Computed values

rev-vdW-DF2 predicts that the band of the symmetric N-H stretch of weakly hydrogen-bonded NH2 bonded to Si (2 modes per cell) at the reacting site after the step N-H* + HfI4 → N-HfI3* + HI on β-Si3N4(0001) with NH2 and NH coverages of 6.0 and 6.0 nm⁻² (1.5 nm² cell) (remark: such values missed their lab check in r2SCAN+rVV10; the product may have lower forms) has a harmonic wavenumber (intensity-weighted mean) of 3338 cm-1.